Simulation summary

| formula | space group | functional | result |
|---|---|---|---|
| zircon-type HoVO₄ | - | DFT (r2SCAN) | single-axis rms displacement u_rms (Ho, 298 K) 0.067 angstrom; single-axis rms displacement u_rms (V, 298 K) 0.065 angstrom; single-axis rms displacement u_rms (O, 298 K) 0.094 angstrom |
| spinel CdFe₂O₄ | Fd3̄m | r²SCAN+U | single-axis rms displacement u_rms (Cd, 298 K) 0.081 angstrom; single-axis rms displacement u_rms (Fe, 298 K) 0.074 angstrom; single-axis rms displacement u_rms (O, 298 K) 0.079 angstrom |